Simulation summary

According to MACE-MPA-0 (machine-learned potential), Sr3Ca5 (space group I4/mmm) has an atomic volume of 47 Å3/atom.

At the TPSS level, the (010) surface of MgZn3S3Se (space group Cm) (9.7 Å film) (remark: doubtful: it includes the strain energy of another functional's geometry) shows a surface energy γ of 0.4 J/m².

According to PBEsol, ordered Cd₀.₂₅Zn₀.₇₅S₀.₅Se₀.₅ (space group Cm) (ε_biaxial = +2.4%, strain plane (112̄0) in the ordered-cell basis) has a lattice constant a of 7.026 Å, a unit cell dimension b of 3.888 Å and a unit cell dimension c of 13.52 Å.

According to HSE06, a 2D sheet of ScInSe₃ (space group P3m1) (1 ML) (remark: doubtful) has an electron affinity (EA) of 3.6 eV.

According to LDA, a neutral Ga interstitial in Ga3AsN2 (space group Cmc21) (36-atom cell) has a calculated largest eigenvalue gap in the neighborhood of the Fermi level of 0.743 eV and a calculated HOMO-LUMO gap of 0.000 eV.

At the PBEsol level, ordered Hf₀.₅Zr₀.₅(112̄0) surface (space group P6̄m2) (slab thickness = 6.3 Å) shows an electron work function of 3.2 eV.

According to PBE, WMo₂(001) surface (space group Fmmm) (slab thickness = 20.2 Å) has an electron work function of 4.5 eV.

At the LDA level, tetragonal ZrO₂(100) surface (slab thickness = 9.0 Å) shows an E_vac − E_VBM of 5.5 eV.

According to PET-OMat-S+D3(BJ) (machine-learned potential), In on the Cd site (In_Cd) in ordered Mg₀.₇₅Cd₀.₂₅S (space group R3m) (biaxial ε_∥ = -1.5% on (111), doping level 1/4) has an energy of substitution of 0.7 eV.

At the HSE06 level, Fe on the Co site (Fe_Co) (site 2 of 2) in LiCo₂O₄ (space group P2/m) (dopant: Fe, 12.5%) shows a total spin moment m_s of the cell of 5 Bohr magnetons and a maximum spin magnetic moment on a single atom of 2.793 Bohr magnetons.

At the MACE-MPA-0+D3(BJ) (machine-learned potential) level, W2MoS5Se (space group Cm) shows a lowest Γ-point phonon frequency excluding acoustic modes (imaginary reported as negative) of 92.01 cm⁻¹.

According to HSE06, marcasite-type OsP₂(010) surface (slab thickness = 8.8 Å) has a calculated minimum direct energy gap of 1.256 eV.